Simulation summary

Calculations on the reaction H2O* + O* → 2 OH* on Ru/Si-terminated CsCl-type RuSi(110) with rev-vdW-DF2 (remark: not checked against measurements) yield a reaction energy (each species adsorbed separately) of -0.14 eV.
Calculations on inward transport of atomic fluorine at the TaSi2 (10-12) facet terminated by silicon (F areal density 1.0 nm⁻², from the energetically preferred site in the top 2.15 Å to that 2.15–4.3 Å below the surface) with BEEF-vdW on rescaled rev-vdW-DF2 geometries (remark: not checked against measurements; a host atom moved far off its site; the saddle leads to a state with a displaced host atom) yield an overall barrier (without zero-point energy) of 1.23 eV.